Calculated properties

We ran DFT (r2SCAN) on PuGe₂ [No. 141] and found that its ρλ product along the least favorable axis is 38.0 ×10⁻¹⁶ Ω m².